| crystal | theory | shortest Ga-Si distance (centre to ligand) [Å] | longest Ga-Si distance (centre to ligand) [Å] | intrinsic atomic orbital charge on the central Ga [e] | Bader charge on the central Ga [e] | distance between the two central atoms [Å] |
|---|---|---|---|---|---|---|
| gaseous [Ga(SiH3)3]2 | PBE0-D3(BJ) | 2.389 | 2.594 | -0.05 | 0.24 | 2.549 |